Computed values

lithium rhodium arsenide Li2RhAs (space group No. 216) by r2SCAN, from the optical spectrum -> free-carrier plasma frequency ωp 6.35 eV
Rb3P4F3 (space group No. 10) by r2SCAN+rVV10 with independent particles and HSE06's gap -> independent-particle electronic dielectric constant 5.37, spread of the absorption onset energy E_onset between polarisations 1.27 eV, photovoltaic efficiency limit for an absorber thickness of 500 nm 19.0 %, abs. coeff. (589 nm) 8.00 per μm
LiSCN (space group No. 12) by r2SCAN, of the electrons alone, at long wavelengths -> optical index n 1.718, linear birefringence 0.412
lithium copper silicide Li9Cu5Si5 (space group No. 160) by r2SCAN -> volume per atom 12.2 Å3/atom
Na2GeTeO6 (space group R3) by a calculation of effective masses (r2SCAN on HSE06's structure, without spin-orbit coupling) -> smallest principal effective mass of holes 13.66 m0, effective hole mass mh* along the direction of largest mass 34.36 m0, energy separation to the next band at the valence band maximum 0.16 eV, minimum energy separation to the next conduction band for states near the CBM 3.21 eV, minimum splitting between the top two valence bands near the VBM 0.01 eV, absolute CBM offset between spin channels 0.00 eV
spinel Cr2CoO4 (space group No. 227) by r2SCAN+U -> magnetization M 0.43 μ_B/atom [experiment: saturation moment per atom = 0.0257 μB (spinel)]
europium palladium germanide Eu4Pd7Ge6 (space group No. 229) by r2SCAN -> magnetization M 0.00 μ_B/atom
Al3ScO3N2 (space group No. 160) by r2SCAN -> magnetization M 0.00 μ_B/atom
AlCsSiS4 (space group No. 82) by r2SCAN+rVV10 -> volume per atom 27.3 Å3/atom
palladium platinum iodide PdPtI8 (space group No. 65) by rev-vdW-DF2 -> calculated band gap Eg 0.00 eV
LaAc3Ni2Pd2 (space group Pmm2) by r2SCAN -> calculated band gap Eg 0.00 eV
bismuth uranium oxide Bi2UO6 (space group No. 164) by HSE06 -> calculated minimum direct band gap 3.14 eV